* Au5Al [P-62m], neutral Al vacancy, supercell size: 36 atoms, chemical potential limit: Au-rich: r2SCAN (remark: doubtful: it includes the strain energy of another functional's geometry) ΔEf 0.37 eV
* LaIr2GaGe [P4/nmm], neutral Ga-on-Ge antisite defect, vs. pure elements, 30 atoms/cell: r2SCAN+SOC (remark: doubtful: it includes the strain energy of another functional's geometry) ΔEf 0.17 eV
* Al3PO7 [R3m], neutral O vacancy (3-fold site), vs. pure elements, 33 atoms/cell: PBEsol ΔEf 6.98 eV
* spinel mercury thioindate, neutral S vacancy, vs. pure elements, 28 atoms/cell: r2SCAN ΔEf 1.60 eV
* Ir2Co2PtAl5 [C2/m], neutral Pt-on-Ir antisite defect, vs. pure elements, 30 atoms/cell: r2SCAN ΔEf 0.00 eV
* Ir4CuGa3 [I4/mmm], neutral Ga-on-Cu antisite defect, vs. pure elements, 32 atoms/cell: HSE06 (remark: doubtful: it includes the strain energy of another functional's geometry) ΔEf -1.48 eV
* MgLa2Zn3Al4 [P-4m2], neutral Zn interstitial, 30-atom cell, from the pure elements: HSE06 (remark: doubtful: it includes the strain energy of another functional's geometry) ΔEf 1.67 eV
* LaRhGa [P6_3/mmc], neutral La vacancy, vs. pure elements, 24 atoms/cell: r2SCAN+D3(BJ)+SOC ΔEf 4.09 eV